First-principles data

Task: estimate the PBEsol result for Al2ZrO5 in Cmcm, orthorhombic.
Answer: compression modulus 168 GPa

Q: What does PBEsol give for Zr4MoGe3 in I4/mcm, tetragonal?
A: The compression modulus is 152 GPa.

Q: What does r2SCAN give for TaMn2B in Cmcm, orthorhombic?
A: The compression modulus is 298 GPa.

Q: What does PET-OMat-S (machine-learned potential) give for IrCoZnGa in F-43m, cubic?
A: The compression modulus is 186 GPa.

Task: estimate the PET-OMat-S (machine-learned potential) result for ordered Ta0.5Nb0.5CrCo in Imm2, orthorhombic.
Answer: compression modulus 210 GPa

Task: estimate the MACE-MPA-0 (machine-learned potential) result for Rb3RhO4 in I4/mmm.
Answer: compression modulus 32 GPa

Q: What does PBEsol give for La2Rh3Cd in R-3m, rhombohedral?
A: The compression modulus is 121 GPa.

Q: What does PET-OMat-S (machine-learned potential) give for MnAuLi in I4mm, tetragonal?
A: The compression modulus is 69 GPa.

Q: What does PET-OMat-S (machine-learned potential) give for CaAuP in I-4m2, tetragonal?
A: The compression modulus is 67 GPa.

Task: estimate the MACE-MPA-0 (machine-learned potential) result for CoAgCu3 in R3m, rhombohedral.
Answer: compression modulus 125 GPa

Q: What does PBEsol give for MoRu5Si4 in P4/mmm?
A: The compression modulus is 284 GPa.

Task: estimate the HSE06 result for Hf5Al4 in P63/mcm.
Answer: compression modulus 115 GPa

Task: estimate the MACE-MPA-0 (machine-learned potential) result for RuNi3Cu4 in Cmm2.
Answer: compression modulus 163 GPa

Task: estimate the MACE-MPA-0 (machine-learned potential) result for Rh4NiPtZn6 in I4/mmm, tetragonal.
Answer: compression modulus 157 GPa

Q: What does MACE-MPA-0 (machine-learned potential) give for Pb6SiS8 in F-43m, cubic?
A: The compression modulus is 16 GPa.

Task: estimate the PET-OMat-S (machine-learned potential) result for ordered Cd0.25Zn0.75S0.25Se0.75 in Cm, monoclinic.
Answer: compression modulus 55 GPa

Task: estimate the PET-OMat-S (machine-learned potential) result for Mg2ScAl in I4/mmm, tetragonal.
Answer: compression modulus 53 GPa

Task: estimate the MACE-MPA-0 (machine-learned potential) result for Fe2Au6Ag in C2/m, monoclinic.
Answer: compression modulus 125 GPa

Task: estimate the PET-OMAD-S (machine-learned potential) result for ZrAuIn in P-42m, tetragonal.
Answer: compression modulus 102 GPa

Task: estimate the PBEsol result for LaTiNi in Pnma.
Answer: compression modulus 78 GPa

Q: What does MACE-MPA-0 (machine-learned potential) give for cesium hexabromotungstate(IV) (Cs2WBr6) in Fm-3m, cubic?
A: The compression modulus is 7 GPa.

Task: estimate the PBEsol result for PuSi3 in Pm-3m (remark: not the ground state).
Answer: compression modulus 111 GPa

Q: What does PET-OMat-S (machine-learned potential) give for ZrMo3V2N6 in P3m1, trigonal?
A: The compression modulus is 303 GPa.

Q: What does PBEsol give for BiGaSeO6 in P312 (on the lattice of BiGaTeO6)?
A: The compression modulus is 109 GPa.